r²SCAN+rVV10 with HSE06 band edges gives a film of Lu(10-10) on YCuO2(10-10) (remark: this method failed a lab check: a barrier's change between two metals on one substrate) an n-type Schottky barrier height of 1.61 eV and a p-type Schottky barrier height of 2.32 eV.

r²SCAN+rVV10 with HSE06 band edges gives a film of Sc3InN(110) on Cu2GeSe3(010) (remark: this method failed a lab check: a barrier's change between two metals on one substrate) an n-type Schottky barrier height of 0.227 eV and a p-type Schottky barrier height of 0.256 eV.

r²SCAN+rVV10 with HSE06 band edges gives the Ag(111)/Y2Si2O7(111) interface an n-type Schottky barrier height of 2.73 eV.

r²SCAN+rVV10 with HSE06 band edges predicts that a film of Al(100) on Te(10-10) (remark: this method failed a lab check: a barrier's change between two metals on one substrate) has an n-type Schottky barrier height of 0.331 eV and a p-type Schottky barrier height of 0.0811 eV.

r²SCAN+rVV10 with HSE06 band edges predicts that a film of LaMg3(110) on CaF2(110) (remark: this method failed a lab check: a barrier's change between two metals on one substrate) has an n-type Schottky barrier height of 2.47 eV and a p-type Schottky barrier height of 7.02 eV.

r²SCAN+rVV10 with HSE06 band edges gives a film of WSi2(001) on tetragonal BaTiO3(100) (remark: this method failed a lab check: a barrier's change between two metals on one substrate) an n-type Schottky barrier height of -0.0241 eV and a p-type Schottky barrier height of 3.31 eV.

r²SCAN+rVV10 with HSE06 band edges predicts that P-6m2 TaN(11-20) on I-42d AgAlTe2(101) (remark: this method failed a lab check: a barrier's change between two metals on one substrate) has an n-type Schottky barrier height of 1.11 eV and a p-type Schottky barrier height of 0.856 eV.

r²SCAN with hybrid band edges gives amorphous Sc0.6Al0.4O1.5 on GaN (remark: a learned potential made the glass; this method failed a lab check: barrier for electrons) a conduction-edge offset (Sc0.6Al0.4O1.5 minus GaN) of 2.18 eV.

r²SCAN+rVV10 with HSE06 band edges predicts that a film of Ni5Ge3(100) on Ca4As2O(001) (remark: this method failed a lab check: a barrier's change between two metals on one substrate) has an n-type Schottky barrier height of 1.09 eV and a p-type Schottky barrier height of 0.767 eV.

r²SCAN+rVV10 with HSE06 band edges predicts that a film of Nb4AlC3(0001) on cubic GeTe(111) (remark: this method failed a lab check: a barrier's change between two metals on one substrate) has an n-type Schottky barrier height of 0.0727 eV and a p-type Schottky barrier height of 0.209 eV.

r²SCAN+rVV10 with HSE06 band edges predicts that 1L-SnSe on a Mg(0001) electrode (remark: this method failed a lab check: a barrier's change between two contacts, against spectra) has an n-type Schottky barrier height of 0.465 eV and a p-type Schottky barrier height of 1.08 eV.

r²SCAN with HSE06 band edges predicts that the ZnSe(110)/Ru interface (remark: this method failed a lab check: a barrier's change between two contacts on one III–V crystal; this method failed a lab check: a barrier's change between two nitrides or other such compounds on Si or Ge) has an n-type Schottky barrier height of 0.681 eV and a p-type Schottky barrier height of 1.61 eV.

r²SCAN+rVV10 with HSE06 band edges predicts that a film of FePd(001) on perovskite CaSnO3(100) (remark: this method failed a lab check: a barrier's change between two metals on one substrate) has an n-type Schottky barrier height of 0.183 eV and a p-type Schottky barrier height of 4.02 eV.

r²SCAN+rVV10 with HSE06 band edges predicts that a film of TiN(100) on RbLaSe2(10-14) (remark: this method failed a lab check: a barrier's change between two metals on one substrate) has an n-type Schottky barrier height of 0.659 eV and a p-type Schottky barrier height of 2.21 eV.

r²SCAN+rVV10 with HSE06 band edges predicts that P4/mmm TiAl(110) on I4/mmm Nd2O2Te(102) (remark: this method failed a lab check: a barrier's change between two metals on one substrate; 4f levels left out) has an n-type Schottky barrier height of 0.715 eV and a p-type Schottky barrier height of 1.46 eV.

r²SCAN+rVV10 with HSE06 band edges predicts that a film of Co2Si(001) on CaPtF6(11-20) (remark: this method failed a lab check: a barrier's change between two metals on one substrate) has an n-type Schottky barrier height of 0.858 eV and a p-type Schottky barrier height of 3.79 eV.

r²SCAN+rVV10 with HSE06 band edges predicts that monolayer WSe2 on RuAl(110) (remark: this method failed a lab check: a barrier's change between two contacts, against spectra) has an n-type Schottky barrier height of 0.849 eV and a p-type Schottky barrier height of 0.900 eV.

r²SCAN+rVV10 with HSE06 band edges predicts that a film of ZrPtGe(100) on LiZnP(110) (remark: this method failed a lab check: a barrier's change between two metals on one substrate) has an n-type Schottky barrier height of 0.954 eV and a p-type Schottky barrier height of 0.898 eV.

r²SCAN+rVV10 with HSE06 band edges gives Pm-3m RuAl(111) on Fm-3m BaF2(111) (remark: this method failed a lab check: a barrier's change between two metals on one substrate) an n-type Schottky barrier height of 2.94 eV and a p-type Schottky barrier height of 5.89 eV.

r²SCAN+rVV10 with HSE06 band edges predicts that a film of Mo(110) on GaP(110) (remark: this method failed a lab check: a barrier's change between two metals on one substrate) has an n-type Schottky barrier height of 0.957 eV and a p-type Schottky barrier height of 1.26 eV. Experimentally, Mo on GaP has a Schottky barrier for electrons of 1.13 eV (300 K, n-type, chemically etched surface).

r²SCAN+rVV10 with HSE06 band edges predicts that a film of VN(100) on cubic BN(100) (remark: this method failed a lab check: a barrier's change between two metals on one substrate) has an n-type Schottky barrier height of 4.20 eV and a p-type Schottky barrier height of 1.59 eV.

r²SCAN+rVV10 with HSE06 band edges predicts that a film of Mo3B2(100) on ThS2(001), lattice match 2 (remark: this method failed a lab check: a barrier's change between two metals on one substrate) has an n-type Schottky barrier height of -0.115 eV and a p-type Schottky barrier height of 1.76 eV.

r²SCAN with HSE06 band edges predicts that the Ga2AsSb(001)/Pb interface (remark: this method failed a lab check: a barrier's change between two contacts on one III–V crystal; this method failed a lab check: a barrier's change between two nitrides or other such compounds on Si or Ge) has an n-type Schottky barrier height of 0.289 eV and a p-type Schottky barrier height of 0.122 eV.

r²SCAN+rVV10 with HSE06 band edges gives a film of Sc2C(0001) on Te(10-10) (remark: this method failed a lab check: a barrier's change between two metals on one substrate) an n-type Schottky barrier height of 0.467 eV and a p-type Schottky barrier height of -0.0557 eV.